Computed values

PET-OMAD-S (machine-learned potential) gives the (0 0 1) surface of tetragonal YIr4Ga6 (space group I-42m, #121) (slab thickness = 13.8 Å) a surface energy of 1.9 J/m².
DFT-PBEsol predicts that the (1 0 0) surface of orthorhombic Co5Cu2 (space group Immm, #71) (slab thickness = 6.2 Å) has a net moment of 1.3 μB per atom.
DFT-r2SCAN gives a Nb substitutional on vanadium (Nb_V) in orthorhombic VAu3 (space group Pmmn, #59) (1-in-8 replacement) (remark: doubtful: it includes the strain energy of another functional's geometry) a substitution energy of 0.0 eV.
DFT-r2SCAN predicts that a B substitutional on C (B_C) (4-fold site) in orthorhombic GeSi3C3Sn (space group Amm2, #38) (1-in-12 replacement) has a substitution energy of -0.1 eV.
MACE-MPA-0 (machine-learned potential) gives the (100) surface of RhCu2In (space group I-4m2) (5.8 Å film) a surface energy of 1.2 J/m².
PET-MAD-S 1.6 (machine-learned potential) predicts that the (0 1 0) surface of orthorhombic Ba2Ag (space group Pnma, #62) (slab thickness = 9.5 Å) has a surface energy of 0.4 J/m².
DFT-HSE06 gives a Cu substitutional on Co (Cu_Co) in rhombohedral Co3NiAs3S5 (space group R3, #146) (1-in-6 replacement) a density of states within about 0.4 eV of the Fermi level of 0.293 states/eV per atom.
BEEF-vdW predicts that the (0 0 1) surface of monoclinic Pt2Pd5 (space group C2/m, #12) (slab thickness = 18.2 Å) has a density of states within about 0.2 eV of the Fermi level of 1.940 states/eV per atom.
DFT-r2SCAN gives the (1 1 0) surface of tetragonal Sc4HfCu5 (space group P4/mmm, #123) (slab thickness = 9.0 Å) a density of states within about 0.2 eV of the Fermi level of 0.917 states/eV per atom.
DFT-PBEsol gives hexagonal Ti6BP2 (space group P-62m, #189) an elastic constant C33 of 282.5 GPa, an elastic constant C44 of 130.7 GPa, a Poisson's ratio (Hill average) of 0.222, a longitudinal speed of sound in a polycrystal of 8.270 km/s, a transverse speed of sound in a polycrystal of 4.943 km/s and an elastic Debye temperature of 682.0 K.
DFT-r2SCAN predicts that Ti3Ga2N (space group P4132) has an energy of formation of -1.0 eV per atom.
DFT-r2SCAN gives rhombohedral TaNbC2 (space group R3m, #160) a volume of 11 Å³ per atom.
DFT-HSE06 predicts that CsK2Au3Sb2 (space group R-3m) has a calculated widest gap near the Fermi level of 1.469 eV and a calculated gap between filled and empty levels of 1.469 eV.
DFT (LDA) predicts that the (11-20) surface of rhombohedral HfInSe2 (space group R3m, #160) (slab thickness = 5.4 Å) has a surface energy of 0.8 J/m².
DFT-r2SCAN gives monoclinic Ti6C3O2 (space group C2/m, #12) a volume of 11 Å³ per atom.
DFT-r2SCAN gives the (11-20) surface of rhombohedral NiCuAl2 (space group R3m, #160) (slab thickness = 4.1 Å) a work function of 4.3 eV.